Computed values

[HSE06 hybrid DFT] Ga3AlP2Sb2 in C2, neutral Ga-on-Sb antisite, 32-atom cell: calculated largest spacing between adjacent energy levels near the Fermi level = 0.796 eV, calculated gap between the highest occupied and lowest unoccupied levels = 0.000 eV, maximum local spin moment = 0.291 μB
[MACE-MPA-0 (machine-learned potential)] Cr₃Cu₂SbS₈ in No. 166, neutral S self-interstitial, supercell size: 28 atoms, reference: pure elements: formation energy E_f = 2.16 eV
[HSE06 hybrid DFT] Cu₃Co (112̄0) surface in No. 187, film thickness 3.7 Å (remark: doubtful: the cells may be in different spin or electronic states, so their differences needn't come from the stated change): WF = 4.16 eV
[GGA-PBEsol] orthorhombic perovskite scandium aluminate (100) surface, film thickness 10.4 Å: electron affinity = 3.16 eV